* Ti3Al7 [C2/m]: r²SCAN DOS near EF (about ±0.2 eV) 0.444 states/eV per atom
* Al5Ir4Ta [P4/mmm]: SCAN+rVV10 (remark: doubtful: it includes the strain energy of another functional's geometry) formation energy -1.0 eV atom⁻¹
* WTaCN(11-20) [P-6m2], 7.3 Å thin film: r²SCAN surface energy per unit area 3.4 J/m^2
* PdPt3Cu2Al2 [Fmm2]: HSE formation energy -0.8 eV atom⁻¹
* HfAg2Rb2S4 [C222], niobium substituting for hafnium, 1 of 4 replaced: GGA-PBEsol (remark: doubtful: the moment doesn't fit the electron count, so bands are partly filled on this k-mesh) total magnetic moment per cell 0.750 μB, max. atomic spin moment ms 0.378 μB
* RhCu4Zn5 [P4/mmm], (101) surface, 11.6 Å film: GGA-PBEsol electron work function 4.4 eV
* RhClI2 [C2/m], free-standing 2D crystal, 2-layer-thick film: HSE12s valence band maximum below the vacuum level 6.6 eV
* Mo5Al [C2/m]: OFR2 DOS near EF (about ±0.4 eV) 0.616 states/eV per atom
* chalcopyrite CdSnAs2 [I-42d]: HSE calculated widest band gap in the vicinity of the Fermi level 0.233 eV, calculated occupied-unoccupied gap 0.233 eV [measured: band gap 0.26 eV (chalcopyrite)]
* PtTa(110) [Cmcm], 8.1 Å thin film: r²SCAN electron work function 4.3 eV
* Np2NSb(11-20) [R-3m], 10.0 Å thin film: LDA calculated band-gap energy 0.0 eV
* InZn2La2 [P4/mbm]: HSE DOS near EF (about ±0.4 eV) 0.667 states/eV per atom
* FeCo2Ni [R3m]: SOGGA DOS near EF (about ±0.4 eV) 1.126 states/eV per atom, spin polarisation near the Fermi level -47.13 %, max. atomic spin moment ms 2.400 μB
* AgPd14Mn [P4/mmm], neutral palladium vacancy (site 3 of 5), relative to the pure elements, supercell of 32 atoms: MS-PBEl (remark: doubtful: it includes the strain energy of another functional's geometry) defect formation enthalpy ΔHf 1.6 eV
* disodium hexachloropalladate [R-3], free-standing 2D crystal, 3-layer-thick film: HSE06+D3 cleavage energy Ecl 0.2 J/m^2
* TiZr3N4(100) [I4/mmm], 9.0 Å thin film: HSE (remark: doubtful: it includes the strain energy of another functional's geometry) surface energy per unit area 1.5 J/m^2